Formula  Case  Method  Remark  ¹⁷O quadrupolar coupling constant C_Q [MHz]  Asymmetry parameter η of the electric field gradient tensor
low-density a-InGaZnO4 (ρ = 5.53 g/cm³)  O atom (bonded to 1 Ga and 3 Zn; 3.52 Å from the defect) at interstitial H (charge +1; as a hydroxyl; nearest metals Zn at 2.5 Å, Ga at 2.5 Å, Zn at 2.5 Å, Ga at 2.7 Å and Zn at 3.0 Å)  DFT (r2SCAN)  such values missed their lab check; a learned potential made the glass  -1.98  0.36